Computed values

According to PBE+U, SnGd3Ge4 (P-62c) has a volume of 23.6 Å³/atom.
According to DFT-LDA, SnSiNSb (P3m1) (at 4 GPa) has a volume of 21.6 Å³/atom.